Calculated properties

With PBEsol+D3(BJ), we obtain for the (0001) surface of Au2Ag [P-3m1] (7.0 Å film) an E_surf of 1.59 J/m^2.
With WC, we obtain for a (100)-oriented surface of lithium cobalt phosphate (LiCoPO4) [I-4] (9.5 Å thin film) (remark: doubtful: it includes the strain energy of another functional's geometry) an E_surf of 0.78 J/m^2.
Calculations on a (11-20)-oriented Al1 In1 N2 surface [P3m1] (6.6 Å thin film) with PET-OMat-S (machine-learned potential) yield an E_surf of 1.35 J/m^2.
With DFT (PBEsol), we obtain for a (001)-oriented C3 Nb2 Ta1 surface [I4/mmm] (13.4 Å thin film) an E_surf of 1.72 J/m^2.
With r2SCAN+D4, we obtain for a (311)-oriented fluorite-type lanthanum dihydride surface [Fm-3m] (10.1 Å thin film) an E_surf of 1.43 J/m^2.
Calculations on a (10-11)-oriented corundum-type indium oxide surface [R-3c] (9.2 Å thin film) with DFT (PBEsol) (remark: doubtful: it includes the strain energy of another functional's geometry) yield an E_surf of 1.50 J/m^2.
Measurements on Bi (phase not stated) find a mean surface energy of 0.55 J/m² (523 K, approximate value). With DFT-LDA, we obtain for the (11-20) surface of rhombohedral Bi [R-3m] (11.5 Å film) (remark: doubtful: it includes the strain energy of another functional's geometry) an E_surf of 0.49 J/m^2.
With DFT (PBE), we obtain for the (11-20) surface of MgZnSe2 [P3m1] (4.1 Å film) an E_surf of 0.29 J/m^2.
With rSCAN, we obtain for the (100) surface of Ga5P2As3 [Imm2] (7.9 Å film) (remark: doubtful: it includes the strain energy of another functional's geometry) an E_surf of 0.78 J/m^2.
With rev-vdW-DF2, we obtain for a (111)-oriented AuCu3-type LaPd3 surface (9.6 Å thin film) (remark: doubtful: it includes the strain energy of another functional's geometry) an E_surf of 1.37 J/m^2.
Experimentally, MgO (Fm-3m) has a mean surface energy of 1.2 J/m² (approximate). Calculations on a (110)-oriented surface of magnesium oxide (MgO) [Fm-3m] (22.3 Å thin film) with MACE-MPA-0 (machine-learned potential) yield an E_surf of 1.96 J/m^2.
Calculations on the (11-20) surface of Al2PAs [R3m] (9.9 Å film) with PET-OMAD-S+D3(BJ) (machine-learned potential) yield an E_surf of 1.16 J/m^2.
With DFT-LDA, we obtain for a (100)-oriented Ni1 Si2 Ti1 surface [Pmn21] (9.5 Å thin film) (remark: doubtful: it includes the strain energy of another functional's geometry) an E_surf of 1.74 J/m^2.
Experimentally, W (bcc, Im-3m) has a mean surface energy of 2.8 J/m². Calculations on a (111)-oriented bcc tungsten surface (3.6 Å thin film) with DFT-LDA (remark: doubtful: it includes the strain energy of another functional's geometry) yield an E_surf of 3.94 J/m^2.
With MACE-MPA-0 (machine-learned potential), we obtain for the (10-10) surface of Ag2Ga [P-62m] (20.3 Å film) an E_surf of 0.75 J/m^2.
Calculations on a (10-10)-oriented surface of lutetium fluoride (LuF3) [P-3m1] (16.5 Å thin film) with PET-OMat-S (machine-learned potential) yield an E_surf of 0.37 J/m^2.
Calculations on a (110)-oriented Al3 Co1 surface [P4/mmm] (9.7 Å thin film) with CHGNet 0.3.0 (machine-learned potential) yield an E_surf of 0.90 J/m^2.
With DFT (PBEsol), we obtain for the (11-20) surface of Si2CGe [P3m1] (3.4 Å film) an E_surf of 0.49 J/m^2.
With DFT (PBE), we obtain for a (001)-oriented rutile tin dioxide surface [P42/mnm] (8.0 Å thin film) (remark: doubtful: it includes the strain energy of another functional's geometry) an E_surf of 1.81 J/m^2.
Calculations on a (11-20)-oriented C2 Si1 Ta1 surface [R3m] (9.6 Å thin film) with rev-vdW-DF2 (remark: doubtful: it includes the strain energy of another functional's geometry) yield an E_surf of 2.11 J/m^2.
Calculations on the (110) surface of TiGeSi [C2/c] (7.6 Å film) with DFT (PBEsol) yield an E_surf of 2.12 J/m^2.
With r2SCAN+rVV10, we obtain for a (11-20)-oriented surface of magnesium silicon nitride (MgSiN2) [R-3m] (4.2 Å thin film) (remark: doubtful: it includes the strain energy of another functional's geometry) an E_surf of 3.09 J/m^2.
Calculations on a (111)-oriented fluorite-type PtSn2 surface [Fm-3m] (11.3 Å thin film) with DFT (PBE) yield an E_surf of 0.48 J/m^2.
Calculations on a (110)-oriented CsCl-type YCu surface (9.7 Å thin film) with DFT-LDA (remark: doubtful: it includes the strain energy of another functional's geometry) yield an E_surf of 1.25 J/m^2.